SrCaTi2O6 (Fm-3m, no. 225) by LDA (remark: doubtful: the cell and its end members may not have kept one structure) => energy of mixing from SrTiO3 and CaTiO3 in the Pm-3m structure 2.754 meV/atom